aluminum antimonide (space group F-43m, no. 216), struck Al lattice atom, one 9.95 eV recoil event along [-1 1 0.2] in a 144-atom cell at 0 K, 4-fold coordinated by Sb, launched 43° from the vector to a bonded neighbour, initial line of flight passing 0.6 Å from the Al atom 4.3 Å ahead; r²SCAN molecular dynamics; potential energy increase ΔU with respect to the ideal lattice after 408.7 fs: 6.53 eV; potential energy increase ΔU with respect to the ideal lattice after 608.36 fs: 6.98 eV
molybdenum disulphide, struck Mo lattice atom, 2H polytype, 6-fold S-coordinated, 150-atom supercell at 0 K, r2SCAN+rVV10 lattice constants, recoil along [-0.32 1 -0.68 -0.47], 16° from the nearest bond direction, impact parameter 0.7 Å to the S atom 2.3 Å ahead, single trajectory at a 22.6 eV recoil; r²SCAN molecular dynamics; potential energy increase ΔU with respect to the ideal lattice after 766.52 fs: 13.16 eV; potential energy increase ΔU with respect to the ideal lattice after 1146.71 fs: 9.71 eV